Calculated properties

Compound & System & Method & Remark & log10 of the net rate per site in s⁻¹ at 150 °C, ignoring competing reactions & log10 of the net rate per site in s⁻¹ at 250 °C, ignoring competing reactions & log10 of the net rate per site in s⁻¹ at 350 °C, ignoring competing reactions \\
\hline
a-HfO2 slab with 6.7 surface OH per nm² & reaction Hf(NEtMe)4 → HfC12H32N4(H)* (in which the surface's O-H bond parts, with what it took from the surface in brackets; Hf(NEtMe)4 = tetrakis(ethylmethylamido)hafnium) at a full inhibitor layer of butanethiol (bound by BuSH + OH* → C4H9S* + H2O; 3.3 per nm²), less one molecule per cell,, 1.19 nm² supercell, gas pressure 10 Pa & transition-state theory on rev-vdW-DF2//r²SCAN+rVV10 & not checked against measurements; from a constrained structure, not a true saddle; one patch of a glass that a learned potential made; the product can fall back, so it assumes a further step that takes 1 s; with estimated vibrations & -2.8 & -5.8 & -7.8 \\